First-principles data

compound	symmetry	system	theory	remark	result
breakdown of Ir(PF3)2 already adsorbed on iridium (111) into Ir(PF3)* and PF3*	-	-	optB88-vdW//rev-vdW-DF2	the same calculation in rev-vdW-DF2 missed its lab check; the saddle has no imaginary mode on a rigid slab	activation barrier from the adsorbed reactant 0.49 eV
ZrN	Fm-3m	randomly placed O atoms on N sites, 2.9 per 100 lattice sites, or 6% of the N sites	LDA on PBEsol geometries	-	density of states at the Fermi level 0.31 states/(eV atom)
amorphous TiO2 with 4.1 OH per nm²	-	reaction [C4H10O3P]H* + HfCl4 → [C4H10O3P]HfCl3* + HCl at a full inhibitor layer of butylphosphonic acid (bound by BuPO3H2 + OH* → PC4H10O3* + H2O; 3.4 per nm²), 1.46 nm² cell	r2SCAN+rVV10	an unconfirmed saddle; one patch of a glass that a learned potential made	Bader charge of the reacting H atom at the transition state 0.49 e; Bader charge of the reacting O atom at the transition state -1.49 e; Bader charge of the reacting Hf atom at the transition state 2.57 e; Bader charge of the reacting Cl atom at the transition state -0.52 e
gaseous SbH2(tBu)⁺	-	doublet, cation of: (tert-butyl)dihydridoantimony	ωB97X-D3(BJ)	-	Sb-H distance (center to ligand) 1.686 Å; Sb-C distance (center to ligand) 2.212 Å; C-Sb-H angle 107 degrees; H-Sb-H angle 100 degrees
Cl-substituted In2O3 (Ia-3, 4.17% of the O sublattice, dopant concentration 1.9×10²¹ cm⁻³)	-	neutral dopants on a regular lattice, r2SCAN cell of the dopant-free crystal, SOC off	r2SCAN	the same calculation in HSE06 missed its lab check	calculated change in the band gap on doping (between the host-like band edges) 0.039 eV
amorphous In-Ga oxide (In:Ga = 1:1)	-	O atom (neighbours In at 2.09 Å (which has 6 O), In at 2.10 Å (6 O), In at 2.13 Å (5 O)), defect-free, quenched sample 3, 1 eV broadening, energy scale calibrated to ZnO's measured peak	LAK with a full core hole on r2SCAN geometries	such values missed their lab check; a learned potential made the glass	onset of the O K-edge absorption (where the cross-section reaches 0.25 Mb) 531.36 eV; centroid of the O K-edge absorption (over 528 to 548 eV) 538.34 eV; peak energy of the O K-edge absorption (1st of 3 peaks) 533.0 eV; peak energy of the O K-edge absorption (2nd of 3 peaks) 536.3 eV; peak energy of the O K-edge absorption (3rd of 3 peaks) 539.5 eV
Al on Mo's site in amorphous MoN	-	mean over sites	r2SCAN	not checked against measurements; a learned potential made the glass	substitution energy (against bulk Al and bulk Mo) -0.47 eV
gaseous Hf(GeH3)Cl3	-	name: trichloro(germyl)hafnium	ωB97X-D3(BJ)	-	zero-point energy 0.721 eV; lowest harmonic wavenumber 60 cm-1; highest harmonic wavenumber 2154 cm-1
isolated system of one neutral sodium atom and one neutral thallium atom	-	most stable electronic state found	scalar-relativistic r2SCAN	-	energy of the next electron configuration found above the lowest (1.5 Å apart) 0.33 eV; energy of the next electron configuration found above the lowest (1.6 Å apart) 0.25 eV; energy of the next electron configuration found above the lowest (1.8 Å apart) 0.07 eV; energy of the next electron configuration found above the lowest (2 Å apart) 0.15 eV; energy of the next electron configuration found above the lowest (2.2 Å apart) 0.39 eV; energy of the next electron configuration found above the lowest (2.4 Å apart) 0.32 eV
gas-phase reaction Pt(CO)3(PF3) → Pt(CO)2(PF3) + CO	-	-	ωB97M-V//PBE0-D3(BJ)	not checked against measurements	bond dissociation enthalpy at 298 K 60.1 kJ/mol; Gibbs energy of reaction at 298 K and 1 bar 8 kJ/mol; Gibbs energy of reaction at 500 K and 1 bar -28 kJ/mol; Gibbs energy of reaction at 700 K and 1 bar -64 kJ/mol
silicon vacancy (V_Si) in the vicinity of the Si(001)-HfO2 interface	-	4-fold Si-coordinated site in Si, 4.6 Å away from interface 1, where the upper Si(001) face meets HfO2	HSE06	one site in one model; shallow levels aren't counted; the defect moves or rebonds away from this site	stable charge with the Fermi level at the VBM of Si 0.00 e; stable charge with the Fermi level at the CBM of Si -1 e
ScSi	Cmcm	Si on Sc's site paired with one Sc vacancy	RPBE + transition-state theory with r2SCAN vibrations	the same calculation in r2SCAN missed its lab check on diffusion in compounds; its lowest form is 2 × Sc vacancy plus Si interstitial; a lower path may exist	log10 of the defect's own diffusion coefficient in cm²/s at 300 °C (along c) -16.5